Within DFT (r2SCAN), trigonal Li1 Sc1 Te2 (P-3m1) (remark: without LO-TO splitting) is found to have a highest phonon wavenumber at q = 0 (without LO–TO splitting) of 307 1/cm. Within PET-MAD-S 1.6+D3(BJ) (machine-learned potential), trigonal ordered In0.25Al0.75N (P3m1) is found to have a mean atomic volume of 11.5 Å³/atom.